Simulation summary

Crystal  Symmetry  Theory  Remark  Highest phonon wavenumber at q = 0 (without LO–TO splitting) [cm^-1]
ScGeTaO6  P42nm  PBEsol  without LO-TO splitting  824
Ti6MnP2  P-62m  PBEsol  without LO-TO splitting  356
Ca3Mg2Al7  C2/m  PBEsol  without LO-TO splitting  352
Rb2HOCl  P21/m  SevenNet-0+D3(BJ) (machine-learned potential)  without LO-TO splitting  3703
Ta3AsP2  P-6m2  PBEsol  without LO-TO splitting  401
V3Mn2Al2  R-3m  PET-OMat-S (machine-learned potential)  without LO-TO splitting  368
HgZn3S3Te  P3m1  Stillinger-Weber (force field)  without LO-TO splitting  443
BaAuIn2Ge  I4mm  LDA  without LO-TO splitting  196
Hf6GeAs2  P-62m  PET-OMat-S (machine-learned potential)  without LO-TO splitting  279
CoNi3Cu2  P4mm  EAM (force field)  without LO-TO splitting  308
Hf3ZrIn3  P63/m  PBEsol  without LO-TO splitting  182
Rb2TiCl4Br2  I4/mmm  PET-OMat-S (machine-learned potential)  without LO-TO splitting  320
Sc7Co2S2  Imm2  PBEsol  without LO-TO splitting  290
Au5Zn2Al2  C2/m  PET-OMAD-S (machine-learned potential)  without LO-TO splitting  279
CoPt3Ni2  Cmmm  PBEsol  without LO-TO splitting  256
La3P2  R-3m  PBEsol  without LO-TO splitting  270